CH3CH2I/Ni(111) adsorption system by rev-vdW-DF2 (remark: this method missed its lab check) => ΔE_ads (negative for stable adsorption) -1.10 eV, E_f [CH4(g)/HI(g)/H2(g) reference] 0.13 eV
a-InGaZnO4 (6.9 OH/nm²), O atom (in HMoO3; bonded to Mo, and to Ga of the surface) of the adsorbed product of the step O-MoO2Cl* + H2O → O-MoO2(OH)* + HCl (earlier: MoO2Cl2 binds at O-H and loses Cl as HCl), surface coverage 0.86 nm⁻² by HSE06 ΔSCF on r2SCAN+rVV10 geometries (remark: not checked against measurements; one small patch, and a learned potential made the glass; the surface is metastable, as it has a lower form; the product may have lower forms) => O 1s BE shift (reference: O attached to Mo in MoO2Cl2 vapor) -2.29 eV
a-In–Ga–Zn–O with cation ratio In:Ga:Zn = 2:1:1, nearest metal to an H on metal at an O vacancy holding one H (charge -1; with two electrons trapped on metals) by HSE06 ΔSCF on r2SCAN geometries (remark: not checked against measurements; a learned potential made the glass; most sites may ionize in a larger cell; some sites aren't minima in HSE06; some sites include a lasting rearrangement of the glass; most sites are probably less stable than at charge +1) => 1σ spread of the Ga 2p core-level binding-energy shift over 6 sites where that atom is Ga 0.36 eV
clean molybdenum (110) surface, reaction [C4H9S]* + Mo(NtBu)2(NMe2)2 → NMe2* + [C4H9S]Mo(NtBu)2(NMe2) (Mo(NtBu)2(NMe2)2 = bis(tert-butylimido)bis(dimethylamido)molybdenum) at a full inhibitor layer of butanethiol (bound by BuSH → C4H9S* + ½ H2; 5.9 per nm²), 1.54 nm² surface unit cell, gas-phase pressure of 10 Pa by transition-state theory on r2SCAN+rVV10 (remark: not checked against measurements; a surface atom is drawn up, over an unknown barrier; an inhibitor lifts off the surface, over an unknown barrier; from a constrained structure, not a true saddle; with estimated vibrations) => log₁₀ of the Arrhenius prefactor for the surface reaction starting from the adsorbed state, in s⁻¹, at 250 °C 9.5, log k (base 10, k in s⁻¹) for the surface reaction from the adsorbed state at 250 °C -70.6
electron-impact fragmentation of AlCl3(OH2) gas into the cation AlCl2(OH2)⁺ and the atomic anion Cl⁻ by CCSD(T)//ωB97X-D3(BJ) (remark: not checked against measurements) => thermochemical threshold E_th(0 K) 8.01 eV
CH3C(CH3)O adsorbate on Al-terminated γ-TiAl (110) by rev-vdW-DF2 => zero-point energy change on adsorption (ΔZPE) 0.02 eV, q_Bader(ads) -1.62 e, adsorbate-induced work function change, one adsorbate per 1.37 nm² -0.34 eV, highest-frequency harmonic mode of the adsorbate 2992 cm-1
clean ruthenium (0001) surface, reaction Ru(EtCp)(dmpd) → C14H19Ru* + H* (by C-H scission; Ru(EtCp)(dmpd) = (2,4-dimethylpentadienyl)(ethylcyclopentadienyl)ruthenium) at a full inhibitor layer of butylphosphonic acid (bound by BuPO3H2 → PC4H10O3* + ½ H2; 5.7 per nm²), 1.57 nm² periodic slab model by rev-vdW-DF2//r2SCAN+rVV10 (remark: not checked against measurements; a surface atom is drawn up, over an unknown barrier; from a constrained structure, not a true saddle; the reference layer relaxed to a lower form) => apparent barrier (transition state vs. separated reactants) 7.35 eV, transition-state energy relative to the adsorbed state 7.89 eV, increase in TS energy caused by the inhibitor, relative to the uninhibited surface, each at its best site 8.52 eV
amorphous SiO2 with 4.1 OH per nm², reaction [CH2O3S]H* + RuO4 → [CH2O3S]ORuO2(OH)* at a full inhibitor layer of methanesulfonic acid (bound by MeSO3H + OH* → CH3SO3* + H2O; 3.4 per nm²), less one molecule per cell,, 1.45 nm² cell, gas at 10 Pa by transition-state theory on optB88-vdW//r2SCAN+rVV10 (remark: not checked against measurements; an unconfirmed saddle; one patch of a glass that a learned potential made; the slab has a lower form; with estimated vibrations) => Arrhenius activation energy E_a with the adsorbed state as initial state, T = 250 °C 1.43 eV, log k (base 10, k in s⁻¹) for the surface reaction from the adsorbed state at 250 °C -2.2, log10 of the reverse rate constant in s⁻¹ at 250 °C -1.6, log10 of the reactive sticking coefficient at 250 °C -12.2